DFT results

crystal	symmetry	functional	distance to the convex hull [meV atom⁻¹]	E_coh [eV atom⁻¹]	ρ_calc [g/cc]	SOC-corrected formation energy [eV atom⁻¹]	measured
Bi2PdO4	Pbca	DFT (r2SCAN)	7	3.95	9.22	-0.973	Bi2PdO4 (tetragonal, Bi2CuO4 type, P4/ncc): density = 8.9 g/cm³ (X-ray density, X-ray diffraction)